formula; space group; method; density [g/cm³]; mean nearest-neighbour distance [Å]; unit-cell edge length a [Å]; lattice constant c [Å]; mean distance between the tin site and the 6 closest atoms [Å]
SnVS₄; No. 187; PBE+D3(BJ); 4.364; 2.484; 3.391; 11.38; 2.558